Computed values

orthorhombic Cu2GeSe3 (Imm2), P substituting for Se (next to 3 Cu and 1 Ge), 1 in 15; r2SCAN meta-GGA; energy of substitution 0.61 eV
stannite SnZnCu2S4, Ru substitutional on Zn, 1 in 5; DFT (PBEsol); energy of substitution 2.40 eV
ZnNi3Ta2 (P63/mmc), W substitutional on Ta, 1 in 12; optB88-vdW (remark: doubtful: it includes the strain energy of another functional's geometry); energy of substitution 0.59 eV
Zn6SSe5 (Pmm2), Cd substitutional on Zn (site 3 of 4), 1 in 24; r2SCAN+rVV10 (remark: doubtful: it includes the strain energy of another functional's geometry); energy of substitution 0.37 eV
Al4ZnNi (Fddd), Sn substitutional on Al, 1 in 16; r2SCAN meta-GGA; energy of substitution 0.49 eV
Al16Ir7Ti6 (Fm-3m), Pd substitutional on Ir (site 1 of 2), 1 in 7; DFT (PBEsol); energy of substitution 0.04 eV
W4Ag (I4/m), Pd substituting for Ag, 1 in 5; SCAN (remark: doubtful: it includes the strain energy of another functional's geometry); energy of substitution -1.23 eV
MgV2O4 (I41/amd), Nb substituting for V, 1 in 8; r2SCAN meta-GGA (remark: doubtful: the reference from which the result counts may be unsound); energy of substitution 0.03 eV
Mn4NbTi3 (Pmmm), W substitutional on Ti (14-fold site), 1 in 12; optB88-vdW (remark: doubtful: it includes the strain energy of another functional's geometry); energy of substitution 0.04 eV
Hf3TiS4Se4 (P-3m1), Cl substituting for S (site 2 of 2), 1 in 12; rVV10; energy of substitution -0.10 eV
ordered HfSSe0.5Te0.5 (P1), P substitutional on S (site 2 of 4), 1 in 8; PET-OMat-S (machine-learned potential) (remark: doubtful: it includes the strain energy of another functional's geometry); energy of substitution 2.16 eV
GaMn (R-3m), Re substitutional on Mn (site 1 of 3), 1 in 13; r2SCAN+rVV10 (remark: doubtful: it includes the strain energy of another functional's geometry); energy of substitution 0.39 eV
cubic perovskite SrSiO3, Bi substitutional on Si, 1 in 8; SG4; energy of substitution 6.88 eV
ordered GaP0.375As0.25Sb0.375 (P3m1), Si substitutional on Ga (next to 1 P and 3 Sb), 1 in 24; HSE06 hybrid DFT; energy of substitution 1.22 eV
ordered Sc5Sb1.5As1.5 (P-62m), Sn substitutional on As, 1 in 6; PET-MAD-S 1.6 (machine-learned potential); energy of substitution 1.04 eV
In4YLa3 (P4/mmm), Ag substitutional on In (8-fold site), 1 in 16; r2SCAN meta-GGA; energy of substitution 0.78 eV
NiY2Ge6 (Pm), Hf substitutional on Y (10-fold site), 1 in 8; r2SCAN+SOC (remark: doubtful: it includes the strain energy of another functional's geometry); energy of substitution 1.20 eV
Ti4LaBa3O12 (P4/mmm), Sr substitutional on Ba (site 2 of 3), 1 in 6; r2SCAN meta-GGA; energy of substitution -0.34 eV
Ga2Ru2Sc (P4/mbm), Ge substitutional on Ga, 1 in 12; MACE-MPA-0 (machine-learned potential); energy of substitution 0.06 eV
ordered Ti5Ge1.5Si1.5 (Amm2), Ga substitutional on Si (site 2 of 2), 1 in 6; r2SCAN meta-GGA; energy of substitution 0.76 eV
VCr2AlB4 (Pmmm), Zr substituting for V, 1 in 4; TM (remark: doubtful: it includes the strain energy of another functional's geometry); energy of substitution 0.98 eV
AlGa2PAs2 (Cm), Se substitutional on As, 1 in 10; HSE06 hybrid DFT (remark: doubtful: it includes the strain energy of another functional's geometry); energy of substitution 0.87 eV
GaRu3Ti2 (P-3m1), Ge substitutional on Ga, 1 in 6; r2SCAN meta-GGA; energy of substitution -0.25 eV
1T-TiS2, Rh substitutional on Ti, 1 in 9; r2SCAN+rVV10; energy of substitution 3.52 eV